Computed values

OFR2 gives Mg7Tl in No. 187 a calculated band-gap energy of 0.00 eV.
mTASK gives CaTe in R-3m a me* of 1.34 m_e.
r2SCAN predicts that Pd15AgSn4 in No. 123 has a DOS near EF (about ±0.4 eV) of 0.589 states/eV per atom, a GH of 46.74 GPa, an aggregate Young's modulus Y (VRH) of 128.1 GPa, a second-order elastic constant C11 of 199.6 GPa, a second-order elastic constant C12 of 148.6 GPa and a second-order elastic constant C13 of 144.2 GPa.
PBEsol predicts that Fe3Mn2Ni5 in P3m1 (remark: doubtful) has a cell volume per atom of 10.4 Å³ per atom.